Computed values

Task: estimate the PET-OMat-S (machine-learned potential) result for CuAu-ordered InGaSb$_{2}$ (+2% uniaxial strain along [110]).
Answer: elastic strain energy 1.666 meV/atom and stress along the uniaxial loading direction (positive for tension) 0.797 GPa

Task: estimate the MACE-MPA-0 (machine-learned potential) result for Cl4 Co1 Li2 (Cmmm) (-4.5% biaxial strain in the (001) plane).
Answer: elastic strain energy 15.96 meV/atom and ⟨σ$_{∥}$⟩ (tension positive) -3.029 GPa

Q: What does SevenNet-l3i5 (machine-learned potential) give for Ga2Al2GeO8 (Cm) (-2% uniaxial strain along [001])?
A: The elastic strain energy is 3.065 meV/atom and the stress along the uniaxial loading direction (positive for tension) is -4.575 GPa.

Task: estimate the MACE-MPA-0 (machine-learned potential) result for Y2TaNbO8 (C2) (+2.4% uniaxial strain along [100]).
Answer: elastic strain energy 2.916 meV/atom and stress along the uniaxial loading direction (positive for tension) 2.629 GPa

Task: estimate the SevenNet-l3i5 (machine-learned potential) result for Ni1 Pt1 Si2 (Pmn2$_{1}$) (+0.8% biaxial strain in the (100) plane).
Answer: elastic strain energy 0.725 meV/atom and ⟨σ$_{∥}$⟩ (tension positive) 1.052 GPa

Task: estimate the PBE+D4 result for Cd1 S1 Se1 Zn1 (Pmm2) (-3% biaxial strain in the (001) plane, other dimensions held).
Answer: elastic strain energy 18.50 meV/atom and ⟨σ$_{∥}$⟩ (tension positive) -4.444 GPa

Q: What does DFT (PBEsol) give for Cu2ZnSnSTe3 (P1) (-3.6% uniaxial strain along [001], other dimensions held)?
A: The elastic strain energy is 10.56 meV/atom and the stress along the uniaxial loading direction (positive for tension) is -3.645 GPa.

Q: What does MACE-MPA-0 (machine-learned potential) give for C1 N1 Ti2 (Cmmm) (+3.6% shear strain between [001] and [100])?
A: The elastic strain energy is 8.199 meV/atom and the shear stress σ$_{s}$ is 7.383 GPa.